At the r2SCAN+rVV10 level, Hg9Cd9Zn2Te4S16 (P-4) shows a rigidity modulus of 16 GPa and an E of 44 GPa.